{"formula": "Zn2InPN4", "sg": "I-4", "xc": "PBEsol", "shear modulus (VRH average) [GPa]": 84.15, "modulus of elasticity (Hill average) [GPa]": 217.6, "second-order elastic constant C11 [GPa]": 245.8, "second-order elastic constant C12 [GPa]": 129.4, "second-order elastic constant C13 [GPa]": 143.8}
{"formula": "LaFePdSb2", "sg": "P4/nmm", "xc": "SevenNet-0 (machine-learned potential)", "shear modulus (VRH average) [GPa]": 22.02, "modulus of elasticity (Hill average) [GPa]": 59.89, "second-order elastic constant C11 [GPa]": 112.8, "second-order elastic constant C12 [GPa]": 37.44, "second-order elastic constant C13 [GPa]": 61.64, "second-order elastic constant C33 [GPa]": 94.94}
{"formula": "HfCu4Zn", "sg": "F-43m", "xc": "PET-OMat-S (machine-learned potential)", "shear modulus (VRH average) [GPa]": 56.39, "modulus of elasticity (Hill average) [GPa]": 148.2, "second-order elastic constant C11 [GPa]": 183.4, "second-order elastic constant C12 [GPa]": 107.1, "second-order elastic constant C44 [GPa]": 73.25, "Poisson's ratio (Hill)": 0.314}
{"formula": "Zn5SeTe4", "sg": "I-4m2", "xc": "PBEsol", "shear modulus (VRH average) [GPa]": 24.79, "modulus of elasticity (Hill average) [GPa]": 64.31, "second-order elastic constant C11 [GPa]": 91.99, "second-order elastic constant C12 [GPa]": 24.86, "second-order elastic constant C13 [GPa]": 42.04}
{"formula": "Ba2Cu2HfS5", "sg": "C2/m", "xc": "PBEsol", "shear modulus (VRH average) [GPa]": 34.65, "modulus of elasticity (Hill average) [GPa]": 87.74, "Poisson's ratio (Hill)": 0.266, "longitudinal acoustic velocity (polycrystalline average) [km/s]": 4.333, "speed of sound (shear waves, polycrystal) [km/s]": 2.446, "Debye temperature from elastic constants [K]": 292.5}
{"formula": "Y2Zn2Cd", "sg": "P4/mbm", "case": "with the lattice vectors of Y2Zn2In", "xc": "r²SCAN", "shear modulus (VRH average) [GPa]": 37.84, "modulus of elasticity (Hill average) [GPa]": 95.24, "second-order elastic constant C11 [GPa]": 114.3, "second-order elastic constant C12 [GPa]": 35.70, "second-order elastic constant C13 [GPa]": 49.32, "second-order elastic constant C33 [GPa]": 94.29}
{"formula": "PbBiSe2F", "sg": "P4/nmm", "xc": "SevenNet-l3i5 (machine-learned potential)", "shear modulus (VRH average) [GPa]": 15.27, "modulus of elasticity (Hill average) [GPa]": 41.13, "second-order elastic constant C11 [GPa]": 78.52, "second-order elastic constant C12 [GPa]": 45.68, "second-order elastic constant C13 [GPa]": 27.92, "second-order elastic constant C33 [GPa]": 54.98}
{"formula": "PtPd2Sn", "sg": "P4/mmm", "xc": "PET-MAD-S 1.6 (machine-learned potential)", "shear modulus (VRH average) [GPa]": 55.10, "modulus of elasticity (Hill average) [GPa]": 146.8, "highest phonon frequency at q = 0 for the cell used in the calculation [1/cm]": 200.8, "Poisson's ratio (Hill)": 0.332, "longitudinal acoustic velocity (polycrystalline average) [km/s]": 4.018, "speed of sound (shear waves, polycrystal) [km/s]": 2.014}
{"formula": "Pd2AuAgSn4", "sg": "P-3m1", "case": "with the lattice vectors of Pd2AuCuSn4", "xc": "MACE-MPA-0 (machine-learned potential)", "shear modulus (VRH average) [GPa]": 20.17, "modulus of elasticity (Hill average) [GPa]": 56.83, "second-order elastic constant C11 [GPa]": 116.7, "second-order elastic constant C12 [GPa]": 102.0, "second-order elastic constant C13 [GPa]": 74.47, "second-order elastic constant C33 [GPa]": 209.1}
{"formula": "MgCd3SeTe3", "sg": "P3m1", "xc": "PET-MAD-S 1.6 (machine-learned potential)", "shear modulus (VRH average) [GPa]": 11.20, "modulus of elasticity (Hill average) [GPa]": 30.63, "second-order elastic constant C11 [GPa]": 54.03, "second-order elastic constant C12 [GPa]": 32.21, "second-order elastic constant C13 [GPa]": 27.93, "second-order elastic constant C33 [GPa]": 64.53}
{"formula": "Mn3Pt4In", "sg": "I4/mmm", "xc": "MACE-MPA-0 (machine-learned potential)", "remark": "not the ground state", "shear modulus (VRH average) [GPa]": 50.83, "modulus of elasticity (Hill average) [GPa]": 138.8, "second-order elastic constant C11 [GPa]": 246.1, "second-order elastic constant C12 [GPa]": 107.2, "second-order elastic constant C13 [GPa]": 163.3, "second-order elastic constant C33 [GPa]": 192.0}
{"formula": "V2PdAuNi8", "sg": "P-4m2", "xc": "MACE-MPA-0 (machine-learned potential)", "shear modulus (VRH average) [GPa]": 89.19, "modulus of elasticity (Hill average) [GPa]": 234.6, "second-order elastic constant C11 [GPa]": 339.4, "second-order elastic constant C12 [GPa]": 136.5, "second-order elastic constant C13 [GPa]": 161.1, "second-order elastic constant C33 [GPa]": 309.3}